{"formula": "BaLa₄Pt₄Au", "sg": "Cmcm", "xc": "r²SCAN+rVV10", "magnetic moment [μB/atom]": 0.00}